reaction CuI* + Si(CH3)3* → Cu* + SiI(CH3)3* on Cu(111); harmonic transition-state theory on optB88-vdW//rev-vdW-DF2 (remark: the same calculation in rev-vdW-DF2 missed its lab check on barriers; close to its periodic image, so may depend on the cell's size; the saddle is only one stage's, and another may be higher; DFT didn't follow the whole path); log10 k_fwd (s⁻¹ per site, unit coverages) at 200 °C -1.6; log10 k_fwd (s⁻¹ per site, unit coverages) at 300 °C 0.9; log10 k_fwd (s⁻¹ per site, unit coverages) at 400 °C 2.7; base-10 logarithm of the per-site reverse rate constant in s⁻¹ at 300 °C and unit coverages 6.3
surface reaction C2H6* → C2H5* + H* on the Si-terminated IrSi(011) surface (axes b < a < c); harmonic transition-state theory on rev-vdW-DF2 (remark: this method missed its lab check on barriers); decadic logarithm of the forward rate coefficient in s⁻¹ at 200 °C 2.0; decadic logarithm of the forward rate coefficient in s⁻¹ at 300 °C 3.6; decadic logarithm of the forward rate coefficient in s⁻¹ at 400 °C 4.7; base-10 logarithm of the per-site reverse rate constant in s⁻¹ at 300 °C and unit coverages 0.7; log10 of the reactive sticking probability at 300 °C -8.3
RhF4* dissociation to RhF3* + F* at the (111) surface of rhodium; harmonic transition-state theory on rev-vdW-DF2 (remark: this method missed its lab check on barriers); decadic logarithm of the forward rate coefficient in s⁻¹ at 200 °C 6.8; decadic logarithm of the forward rate coefficient in s⁻¹ at 300 °C 7.9; decadic logarithm of the forward rate coefficient in s⁻¹ at 400 °C 8.7; base-10 logarithm of the per-site reverse rate constant in s⁻¹ at 300 °C and unit coverages 8.4
splitting of CCHC(C)CHCCHC* into co-products CCHC(C)CHC* and CHC* on the (10-11) face of ruthenium; harmonic transition-state theory on r2SCAN+rVV10//rev-vdW-DF2 (remark: the same calculation in rev-vdW-DF2 missed its lab check on barriers); decadic logarithm of the forward rate coefficient in s⁻¹ at 200 °C 4.1; decadic logarithm of the forward rate coefficient in s⁻¹ at 300 °C 5.7; decadic logarithm of the forward rate coefficient in s⁻¹ at 400 °C 6.9; base-10 logarithm of the per-site reverse rate constant in s⁻¹ at 300 °C and unit coverages 2.3
dissociation of adsorbed Ta(CH3O)3(NH2) to adsorbed Ta(CH3O)3 and NH2 on N-terminated ε-TaN(10-11); harmonic transition-state theory on r2SCAN+rVV10//rev-vdW-DF2 (remark: the same calculation in rev-vdW-DF2 missed its lab check on barriers); decadic logarithm of the forward rate coefficient in s⁻¹ at 200 °C 5.7; decadic logarithm of the forward rate coefficient in s⁻¹ at 300 °C 7.3; decadic logarithm of the forward rate coefficient in s⁻¹ at 400 °C 8.5; base-10 logarithm of the per-site reverse rate constant in s⁻¹ at 300 °C and unit coverages 4.6
SiI3OH* → SiI2OH* + I* on the Mo/Si-terminated (110) surface of tetragonal MoSi2; harmonic transition-state theory on RPBE//rev-vdW-DF2 (remark: the barrier may be too low, as DFT didn't follow the whole path); decadic logarithm of the forward rate coefficient in s⁻¹ at 200 °C 11.1; decadic logarithm of the forward rate coefficient in s⁻¹ at 300 °C 11.3; decadic logarithm of the forward rate coefficient in s⁻¹ at 400 °C 11.4; base-10 logarithm of the per-site reverse rate constant in s⁻¹ at 300 °C and unit coverages 3.5; log10 of the reactive sticking probability at 300 °C 0.0
reaction SiClI2* → SiI2* + Cl* on Si-terminated ZrSi2(021) (axes c < a < b); harmonic transition-state theory on rev-vdW-DF2 (remark: this method missed its lab check on barriers; the saddle has no imaginary mode on a rigid slab; the surface itself rearranges; the saddle is mainly another motion than the bond's breaking); decadic logarithm of the forward rate coefficient in s⁻¹ at 200 °C 8.5; decadic logarithm of the forward rate coefficient in s⁻¹ at 300 °C 9.1; decadic logarithm of the forward rate coefficient in s⁻¹ at 400 °C 9.6; base-10 logarithm of the per-site reverse rate constant in s⁻¹ at 300 °C and unit coverages 2.5
MoCl5* → MoCl4* + Cl* on Mo(110) already carrying 10.7 × 10¹⁴ H adatoms/cm², supercell area of 1.12 nm²; harmonic transition-state theory on r2SCAN+rVV10//rev-vdW-DF2 (remark: the same calculation in rev-vdW-DF2 missed its lab check on clean surfaces' barriers; the layer rearranges into a higher form than its reference, and a lower one may exist; an adsorbed state may be short-lived; it may split as it lands; a ligand has nearly left the adsorbed molecule; the saddle has no imaginary mode on a rigid slab; may be too fast, as any rise to the separated fragments isn't counted); decadic logarithm of the forward rate coefficient in s⁻¹ at 200 °C 12.0; decadic logarithm of the forward rate coefficient in s⁻¹ at 300 °C 12.0; decadic logarithm of the forward rate coefficient in s⁻¹ at 400 °C 12.1
reaction Al(N(CH3)2)2(MeCp)* → Al(N(CH3)2)(MeCp)* + N(CH3)2* on Al/Sc-terminated Al3Sc(111); harmonic transition-state theory on optB88-vdW//rev-vdW-DF2 (remark: the same calculation in rev-vdW-DF2 missed its lab check on barriers); decadic logarithm of the forward rate coefficient in s⁻¹ at 200 °C 7.2; decadic logarithm of the forward rate coefficient in s⁻¹ at 300 °C 8.3; decadic logarithm of the forward rate coefficient in s⁻¹ at 400 °C 9.1; base-10 logarithm of the per-site reverse rate constant in s⁻¹ at 300 °C and unit coverages 6.1; log10 of the reactive sticking probability at 300 °C 0.0
TaBr4* → TaBr3* + Br* on the Si-terminated TaSi2(10-12) surface; harmonic transition-state theory on optB88-vdW//rev-vdW-DF2 (remark: the same calculation in rev-vdW-DF2 missed its lab check on barriers); decadic logarithm of the forward rate coefficient in s⁻¹ at 200 °C 12.2; decadic logarithm of the forward rate coefficient in s⁻¹ at 300 °C 12.2; decadic logarithm of the forward rate coefficient in s⁻¹ at 400 °C 12.2
BHOC(CF3)(CHC(CF3)(O))* → hfac* + BH* on Ir(111), hfac: hexafluoroacetylacetonate; harmonic transition-state theory on RPBE//rev-vdW-DF2; decadic logarithm of the forward rate coefficient in s⁻¹ at 200 °C 2.6; decadic logarithm of the forward rate coefficient in s⁻¹ at 300 °C 4.3; decadic logarithm of the forward rate coefficient in s⁻¹ at 400 °C 5.5; base-10 logarithm of the per-site reverse rate constant in s⁻¹ at 300 °C and unit coverages 5.0
elementary step Pt(CH2)* → Pt* + CH2* on the Si termination of PtSi(011) (cell with b < a < c); harmonic transition-state theory on rev-vdW-DF2 (remark: this method missed its lab check on barriers; the saddle has no imaginary mode on a rigid slab); decadic logarithm of the forward rate coefficient in s⁻¹ at 200 °C 7.0; decadic logarithm of the forward rate coefficient in s⁻¹ at 300 °C 7.9; decadic logarithm of the forward rate coefficient in s⁻¹ at 400 °C 8.6; base-10 logarithm of the per-site reverse rate constant in s⁻¹ at 300 °C and unit coverages 10.8
reaction Ni(dmap)* → Ni(CH3N(CH3)CH2C(CH3)O)* + H* on Ni-terminated δ-Ni2Si(100) (axes b < a < c), dmap: 1-dimethylamino-2-propoxide; harmonic transition-state theory on rev-vdW-DF2 (remark: this method missed its lab check on barriers); decadic logarithm of the forward rate coefficient in s⁻¹ at 200 °C 6.6; decadic logarithm of the forward rate coefficient in s⁻¹ at 300 °C 7.9; decadic logarithm of the forward rate coefficient in s⁻¹ at 400 °C 8.8; base-10 logarithm of the per-site reverse rate constant in s⁻¹ at 300 °C and unit coverages 9.0
the reaction CoH(PF3)2* → Co(PF3)2* + H* on Al/Co-terminated CoAl(110); harmonic transition-state theory on rev-vdW-DF2 (remark: this method missed its lab check on barriers; the saddle has no imaginary mode on a rigid slab); decadic logarithm of the forward rate coefficient in s⁻¹ at 200 °C 10.5; decadic logarithm of the forward rate coefficient in s⁻¹ at 300 °C 10.8; decadic logarithm of the forward rate coefficient in s⁻¹ at 400 °C 11.0; base-10 logarithm of the per-site reverse rate constant in s⁻¹ at 300 °C and unit coverages 8.2
reaction Rh(CH3CH(CH2)CH3)F* → Rh(CH3CH(CH2)CH3)* + F* on Al/Rh-terminated RhAl(110); harmonic transition-state theory on RPBE//rev-vdW-DF2; decadic logarithm of the forward rate coefficient in s⁻¹ at 200 °C 12.2; decadic logarithm of the forward rate coefficient in s⁻¹ at 300 °C 12.4; decadic logarithm of the forward rate coefficient in s⁻¹ at 400 °C 12.4; base-10 logarithm of the per-site reverse rate constant in s⁻¹ at 300 °C and unit coverages 6.2
the reaction Ti(N(CH3)2)(NH3)* → Ti(N(CH3)2)(NH2)* + H* on N/Ti-terminated TiN(100); harmonic transition-state theory on RPBE//rev-vdW-DF2 (remark: the barrier may be too low, as DFT didn't follow the whole path); decadic logarithm of the forward rate coefficient in s⁻¹ at 200 °C 10.0; decadic logarithm of the forward rate coefficient in s⁻¹ at 300 °C 10.5; decadic logarithm of the forward rate coefficient in s⁻¹ at 400 °C 10.8; base-10 logarithm of the per-site reverse rate constant in s⁻¹ at 300 °C and unit coverages 4.0
reaction Ni(CH2CHCH2)(Cp)* + H* → Ni(Cp)* + CH3CHCH2* on Al/Ni-terminated NiAl(110); harmonic transition-state theory on r2SCAN+rVV10//rev-vdW-DF2 (remark: the same calculation in rev-vdW-DF2 missed its lab check on barriers; the path may rise further; only an estimate, as no saddle converged); log10 k_fwd (s⁻¹ per site, unit coverages) at 200 °C 3.2; log10 k_fwd (s⁻¹ per site, unit coverages) at 300 °C 4.7; log10 k_fwd (s⁻¹ per site, unit coverages) at 400 °C 5.7; base-10 logarithm of the per-site reverse rate constant in s⁻¹ at 300 °C and unit coverages -7.6
reaction RuCl4* + H* → RuCl3* + HCl* on Ru/Si-terminated CsCl-type RuSi(110); harmonic transition-state theory on RPBE//rev-vdW-DF2 (remark: only an estimate, as no saddle converged); log10 k_fwd (s⁻¹ per site, unit coverages) at 200 °C 5.6; log10 k_fwd (s⁻¹ per site, unit coverages) at 300 °C 7.1; log10 k_fwd (s⁻¹ per site, unit coverages) at 400 °C 8.1; base-10 logarithm of the per-site reverse rate constant in s⁻¹ at 300 °C and unit coverages 8.8
reaction Co(Me-amd)2* → Co(Me-amd)* + Me-amd* on Si-terminated CoSi2(111), Me-amd: N,N'-dimethylacetamidinate; harmonic transition-state theory on RPBE//rev-vdW-DF2 (remark: no saddle, as the path falls straight to the products); decadic logarithm of the forward rate coefficient in s⁻¹ at 200 °C 11.0; decadic logarithm of the forward rate coefficient in s⁻¹ at 300 °C 11.2; decadic logarithm of the forward rate coefficient in s⁻¹ at 400 °C 11.3; base-10 logarithm of the per-site reverse rate constant in s⁻¹ at 300 °C and unit coverages -1.0; log10 of the reactive sticking probability at 300 °C 0.0
TaBr5* → TaBr4* + Br* on the Al-terminated Al3Ta(110) surface; harmonic transition-state theory on r2SCAN+rVV10//rev-vdW-DF2 (remark: the same calculation in rev-vdW-DF2 missed its lab check on barriers; the program warned about an electronic state); decadic logarithm of the forward rate coefficient in s⁻¹ at 200 °C 9.8; decadic logarithm of the forward rate coefficient in s⁻¹ at 300 °C 10.3; decadic logarithm of the forward rate coefficient in s⁻¹ at 400 °C 10.6; base-10 logarithm of the per-site reverse rate constant in s⁻¹ at 300 °C and unit coverages 1.0; log10 of the reactive sticking probability at 300 °C 0.0
decomposition of adsorbed Al(CH3CH(CH2)CH3)Br2 to adsorbed AlBr2 and CH3CH(CH2)CH3 on aluminum-terminated Al3Ti(110); harmonic transition-state theory on r2SCAN+rVV10//rev-vdW-DF2 (remark: the same calculation in rev-vdW-DF2 missed its lab check on barriers); decadic logarithm of the forward rate coefficient in s⁻¹ at 200 °C 8.1; decadic logarithm of the forward rate coefficient in s⁻¹ at 300 °C 8.8; decadic logarithm of the forward rate coefficient in s⁻¹ at 400 °C 9.3; base-10 logarithm of the per-site reverse rate constant in s⁻¹ at 300 °C and unit coverages 11.1; log10 of the reactive sticking probability at 300 °C 0.0
the reaction AlClI* → AlCl* + I* on Al/Ir-terminated IrAl(110); harmonic transition-state theory on RPBE//rev-vdW-DF2 (remark: DFT didn't follow the whole path); decadic logarithm of the forward rate coefficient in s⁻¹ at 200 °C 10.3; decadic logarithm of the forward rate coefficient in s⁻¹ at 300 °C 10.6; decadic logarithm of the forward rate coefficient in s⁻¹ at 400 °C 10.8; base-10 logarithm of the per-site reverse rate constant in s⁻¹ at 300 °C and unit coverages 6.5
reaction Al(CH3)3Cl* + TiCpCl2* → Ti(CH3)CpCl2* + Al(CH3)2Cl* on Al-terminated γ-TiAl(110); harmonic transition-state theory on optB88-vdW//rev-vdW-DF2 (remark: the same calculation in rev-vdW-DF2 missed its lab check on barriers; a lower minimum lies just before the saddle; only an estimate, as no saddle converged); log10 k_fwd (s⁻¹ per site, unit coverages) at 200 °C -0.3; log10 k_fwd (s⁻¹ per site, unit coverages) at 300 °C 2.3; log10 k_fwd (s⁻¹ per site, unit coverages) at 400 °C 4.1